DFT results

According to DD-RSH-CAM, Ca3Ga2O6 (I4/mmm) has a calculated smallest valence-to-conduction band gap at the same k-point of 5.546 eV and a median energy of optical excitations of 12.02 eV.